Simulation summary

crystal & symmetry & system & theory & remark & result \\
\hline
a-SiO2 with a surface Si-CH3 concentration of 4.1 × 10¹⁴ cm⁻² & - & etch step (*O)2Si(CH3)2 + HF(g) + NH3(g) → (*O)2SiF(CH3) + CH4(g) + NH3(g) (HF replacing CH3, with NH3 as the proton's relay), site: Si, initial bonds: O 1.64 Å, O 1.65 Å, C 1.84 Å, C 1.85 Å, bond broken: 1.84 Å, cell area: 1.45 nm² & HSE06-D3(BJ)//r²SCAN+rVV10 with a CCSD(T) cluster correction & not checked against measurements; may include the release of crowding strain; one patch of a glass that a learned potential made; one site of one small amorphous model & energy of the separated products relative to the separated reactants -1.94 eV; reaction energy from separated reactants to adsorbed products -2.35 eV \\
clean Ru(0001) surface & - & reaction benzotriazole → C6H4N3* + H* (by N-H scission), 1.01 nm² of surface per supercell & optB88-vdW//r²SCAN+rVV10 & not checked against measurements & reaction energy with the products still adsorbed and the surface annealed, referenced to the separated reactants -2.97 eV \\
amorphous InGaZnO4 cooled from the melt at 270 K/ps & - & O atom (bonded to 2 In, 1 Ga and 1 Zn; 2.65 Å from the defect) at interstitial H (charge +1; as a hydroxyl; nearest metals Ga at 2.4 Å, In at 2.6 Å, In at 2.8 Å, Zn at 2.9 Å and Ga at 3.1 Å) & HSE06 on r²SCAN geometries & such values missed their lab check; a learned potential made the glass & oxygen-17 quadrupolar coupling C_Q 3.16 MHz \\
orthorhombic SiTi & No. 62 & Ti randomly substituted for Si, concentration 12% on the silicon sublattice, 6.2 per 100 sites overall & DFT (PBEsol) & - & typical spacing from one silicon atom to the closest other silicon atom 2.40 Å; typical nearest-neighbor distance from Si to Ti 2.53 Å; typical spacing from one titanium atom to the closest other titanium atom 2.74 Å \\
H2* → 2 H* on Si-precovered Mo(321) (16.2 Si/nm²) & - & slab area 1.11 × 10⁻¹⁴ cm² per cell & harmonic transition-state theory on rev-vdW-DF2 & this method missed its lab check on clean surfaces' barriers & lg(k_fwd/s⁻¹) at 200 °C 3.0; lg(k_fwd/s⁻¹) at 300 °C 4.2; lg(k_fwd/s⁻¹) at 400 °C 5.0; log10 of the reverse rate constant in s⁻¹ at 300 °C, per site at unit coverages 5.1; log10 of the reactive uptake coefficient per gas-surface collision at T = 300 °C -7.4 \\
amorphous Ga-Zn mixed oxide with a molar Ga-to-Zn ratio of 1:5 & - & Zn atom (neighbours O at 1.93, 1.99, 2.02 and 2.05 Å; nearest metal Zn at 2.96 Å; 2.33 Å from the defect) at interstitial H (charge +1; as a hydroxyl; nearest metals Zn at 2.3 Å, Zn at 2.4 Å, Zn at 2.5 Å, Zn at 2.7 Å and Zn at 2.7 Å) & HSE06 on r²SCAN geometries & such values missed their lab check; a learned potential made the glass; includes a lasting rearrangement of the glass & C_Q(⁶⁷Zn) 32.6 MHz; electric-field-gradient (EFG) asymmetry η 0.32 \\
OH-terminated amorphous HfO2 (6.7 OH nm⁻²) & - & reaction Ru(tmm)(CO)3 → Ru(tmm)(CO)2* + CO (Ru(tmm)(CO)3 = tricarbonyl(trimethylenemethane)ruthenium) at a full inhibitor layer of 3-hexyne (bound by hexyne + H* → C6H11*; 2.5 per nm²), less one molecule per cell,, in-plane cell area 1.19 nm², pressure of the gas 10 Pa & transition-state theory on r²SCAN+rVV10 & not checked against measurements; one patch of a glass that a learned potential made; with estimated vibrations & log10 of net reaction events per site per second at 150 °C, disregarding competing reactions -16.1; log10 of net reaction events per site per second at 250 °C, disregarding competing reactions -13.1; log10 of net reaction events per site per second at 350 °C, disregarding competing reactions -11.1 \\
yttrium-doped wurtzite GaN (16.7% of cation sites) & - & (0001)-oriented film at -2% biaxial strain, single Ga40Y8N48 special quasirandom structure, monodomain & r²SCAN+rVV10 & not checked against measurements & stiffness coefficient C11 307 GPa; stiffness coefficient C12 153 GPa; stiffness coefficient C13 123 GPa; stiffness coefficient C33 321 GPa; stiffness coefficient C44 67 GPa \\